Nb10Ge7 (space group P-31m)
functional: r²SCAN
ε′(633 nm): 0.70
absorptive part ε2 of the complex permittivity for 633 nm light: 21

CsRb2Ag3P2 (space group R-3m)
functional: HSE06
theoretical band gap: 1.9 eV